r2SCAN+rVV10 with HSE06 band edges predicts that the monoclinic Ga$_2$O$_3$ (100)/cubic SrS (100) interface has a valence band offset of Ga$_2$O$_3$ with respect to SrS of -2.05 eV and a conduction band offset of Ga$_2$O$_3$ with respect to SrS of -1.30 eV.
r2SCAN+rVV10 predicts that cubic Au (110) deposited on monoclinic BiScO$_3$ (010) has a shortest film–substrate distance of 2.12 Å.
r2SCAN+rVV10 gives Fm-3m DyH2(111) on P63mc PbI2(0001) [4H polytype] a shortest film–substrate distance of 2.89 Å and a potential step due to the interface dipole of -0.514 eV.
r2SCAN+rVV10 predicts that orthorhombic SrSn (010) deposited on monoclinic SrGeO$_3$ (100), coincidence cell 3 (remark: this method failed a lab check: work of separation) has an ideal work of separation of 0.652 J m-2.
HSE06 with spin–orbit coupling predicts that In0.625Ga0.375As0.9375P0.0625/In0.625Al0.375As0.9375P0.0625 on GaSb(001) has a conduction band offset of In$_{0.625}$Al$_{0.375}$As$_{0.9375}$P$_{0.0625}$ with respect to In$_{0.625}$Ga$_{0.375}$As$_{0.9375}$P$_{0.0625}$ of 0.432 eV, a valence band offset of In$_{0.625}$Ga$_{0.375}$As$_{0.9375}$P$_{0.0625}$ with respect to In$_{0.625}$Al$_{0.375}$As$_{0.9375}$P$_{0.0625}$ of 0.217 eV, a computed bandgap of In$_{0.625}$Ga$_{0.375}$As$_{0.9375}$P$_{0.0625}$ of 0.180 eV and a computed bandgap of In$_{0.625}$Al$_{0.375}$As$_{0.9375}$P$_{0.0625}$ of 0.829 eV.
r2SCAN+rVV10 predicts that Fm-3m LiCl(100) on I-42m Zr3GeO8(001) has an ideal work of separation of 1.04 J m-2, a shortest film–substrate distance of 1.92 Å and a potential step due to the interface dipole of -0.662 eV.
r2SCAN+rVV10 predicts that cubic Ag (100) deposited on cubic Y$_3$Al$_5$O$_{12}$ (100), coincidence cell 3 has a shortest film–substrate distance of 2.15 Å and a potential step due to the interface dipole of 0.474 eV.
r2SCAN+rVV10 with HSE06 band edges gives the tetragonal AlInAs$_2$ (100) [zincblende (110)]/orthorhombic K$_2$PtS$_2$ (011) interface a valence band offset of AlInAs$_2$ with respect to K$_2$PtS$_2$ of 0.285 eV and a conduction band offset of AlInAs$_2$ with respect to K$_2$PtS$_2$ of -0.722 eV.
r2SCAN+rVV10 gives MoSeS on Mo0.75W0.25Se2 a binding energy per unit area of 17.4 meV Å⁻², an interlayer distance of 3.46 Å and an interface dipole barrier of 0.00387 eV.
r2SCAN+rVV10 gives bilayer CoTe2 (remark: this method failed a lab check: work of separation) a W$_{sep}$ of 0.773 J m-2.
r2SCAN+rVV10 predicts that hexagonal BaAgP (0001) deposited on cubic Si (111) has a shortest film–substrate distance of 3.26 Å.
r2SCAN+rVV10 with HSE06 band edges predicts that Fm-3m Pb(111) on P63/mmc Sc2O2S(0001) (remark: this method failed a lab check: a barrier's change between two metals on one substrate) has a Φ$_{Bn}$ of 0.608 eV and a Φ$_{Bp}$ of 2.64 eV.
r2SCAN+rVV10 gives cubic LaN (100) deposited on orthorhombic BaZnF$_4$ (110) an ideal work of separation of 1.18 J m-2, a shortest film–substrate distance of 1.90 Å and a potential step due to the interface dipole of -0.951 eV.
r2SCAN+rVV10 with HSE06 band edges predicts that R-3m KLaS2(0001) on P63/mmc BN(0001) has a valence band offset of KLaS$_2$ with respect to BN of 3.12 eV and a conduction band offset of KLaS$_2$ with respect to BN of 1.04 eV.
r2SCAN+rVV10 with HSE06 band edges gives cubic ZrN (100) on a cubic RbCaF$_3$ (110) substrate, coincidence cell 4 (remark: this method failed a lab check: a barrier's change between two metals on one substrate) a Φ$_{Bn}$ of 0.823 eV and a Φ$_{Bp}$ of 7.89 eV.
r2SCAN+rVV10 predicts that cubic ScPt$_3$ (100) deposited on cubic RbI (100) (remark: this method failed a lab check: work of separation) has an ideal work of separation of 0.690 J m-2.